PBEsol on rescaled r2SCAN geometries run on zirconium disilicide (ZrSi2) (Cmcm), F hopping between interstitial positions (remark: not checked against measurements) finished: activation energy for migration in the (010) plane neglecting zero-point energy = 0.41 eV, activation energy for migration in the (010) plane including r2SCAN zero-point energy = 0.38 eV